Computed values

We ran harmonic transition-state theory on r2SCAN+rVV10//rev-vdW-DF2 on MoOCl₂* dissociation to MoCl₂* + O* at the (110) surface of molybdenum (remark: the same calculation in rev-vdW-DF2 missed its lab check on barriers; the saddle has no imaginary mode on a rigid slab) and found that its 200 °C forward rate constant, log10(k/s⁻¹) is 10.7, its 300 °C forward rate constant, log10(k/s⁻¹) is 11.0, its 400 °C forward rate constant, log10(k/s⁻¹) is 11.2 and its 300 °C reverse rate constant per site at unit coverages, log10(k/s⁻¹) is 4.9.